First-principles data

amorphous InGaZnO4 cooled from the melt at 3 K/ps, O atom (bonded to 3 In and 1 Zn; 3.26 Å from the defect) at interstitial H (charge -1; as a hydroxyl; nearest metals Ga at 2.4 Å, Zn at 2.6 Å, Ga at 2.6 Å, In at 2.7 Å and In at 2.9 Å) by r2SCAN (remark: not checked against measurements; a learned potential made the glass; metals trap two of the electrons, and in HSE06 such forms are almost never as stable as charge +1; includes a lasting rearrangement of the glass; without the cell's charged background, about 0.2 eV higher per unit of positive charge; with the core hole its sign may differ) => initial-state O 1s binding energy relative to the average for oxygen in the defect-free film -0.23 eV, O 1s BE shift (initial state only, same atom, defective minus pristine) -0.51 eV